First-principles data

According to r2SCAN+U and HSE06, huntite-type CeSc$_3$(BO$_3$)$_4$ (remark: signs depend on the cell's orientation) has a piezoelectric coefficient d$_{11}$ of -11.9 pC/N and a piezoelectric coefficient d$_{14}$ of 25.7 pC/N. At the r2SCAN+rVV10 level, rhombohedral PtS$_2$ (platinum sulfide) (R$\bar{3}$m) shows a pressure derivative of the highest mode frequency of 4.7 cm-1/GPa, a γ$_i$ of the highest-frequency mode of 0.39, a minimum mode Grüneisen parameter γ$_{min}$ (ω ≥ 50 cm-1) of 0.08 and a K of 28 GPa. At the DFT-r2SCAN level, monoclinic CuPtF$_6$ (copper platinum fluoride) (Cc) (at 600 K) shows a third-order anharmonic force in classically sampled thermal configurations as a percent of the harmonic force of 25, a percent 4-phonon contribution to τ⁻¹ of heat-carrying phonons of 17 and a coherences' conductivity κ$_C$ as a percentage of total lattice thermal conductivity of 32. According to r2SCAN + SOC, conduction electrons in tetragonal BeGeN$_2$ (I$\bar{4}$2d) has a thermopower at 600 K for a doping level of 1e+18 cm⁻³ of -552 μV K⁻¹, a thermopower at 600 K for a doping level of 1e+19 cm⁻³ of -356 μV K⁻¹, a thermopower at 600 K for a doping level of 1e+20 cm⁻³ of -174 μV K⁻¹ and a thermopower at 600 K for a doping level of 1e+21 cm⁻³ of -57 μV K⁻¹.